First-principles data

According to r2SCAN, Ti3Nb3Bi2 (R32) has a magnetic polarization J of 0.13 T and a degree of spin polarisation at the Fermi energy of -9 %.

According to r2SCAN, Ba$_3$Tc$_2$O$_9$ (R-3m, rhombohedral) has a magnetic polarization J of 0.12 T and a degree of spin polarisation at the Fermi energy of 100 %.

According to r2SCAN, SrCuRuO$_5$ (C2/c, monoclinic) has a magnetic polarization J of 0.12 T and a degree of spin polarisation at the Fermi energy of 99 %.

At the r2SCAN level, Sc$_3$AuGa$_3$ (Imm2, orthorhombic) shows a magnetic polarization J of 0.047 T and a degree of spin polarisation at the Fermi energy of 24 %.

At the r2SCAN+U level, NaCaNpBr$_6$ (P-31c, trigonal) shows a magnetic polarization J of 0.15 T.

According to r2SCAN, Li$_6$Ru$_2$O$_7$ (P-1, triclinic) has a magnetic polarization J of 0.34 T.

According to r2SCAN+rVV10, Bi3AmS6 (P21/m) has a magnetic polarization J of 0.28 T and a degree of spin polarisation at the Fermi energy of 100 %.

According to r2SCAN, Ca2Fe5B4 (Fmmm) has a magnetic polarization J of 0.36 T and a degree of spin polarisation at the Fermi energy of 58 %.

At the r2SCAN+rVV10 level, C$_{18}$H$_{30}$CoN$_8$O$_{10}$ (P-1, triclinic) shows a magnetic polarization J of 0.060 T.

At the r2SCAN level, C36 Laves phase MgNi$_2$ shows a magnetic polarization J of 0.17 T and a degree of spin polarisation at the Fermi energy of -42 %.

At the r2SCAN level, V$_6$CrFe$_5$ (Immm, orthorhombic) shows a magnetic polarization J of 0.26 T and a degree of spin polarisation at the Fermi energy of 40 %.

At the r2SCAN level, ScZrTi (P-3m1, trigonal) shows a magnetic polarization J of 0.12 T and a degree of spin polarisation at the Fermi energy of -12 %.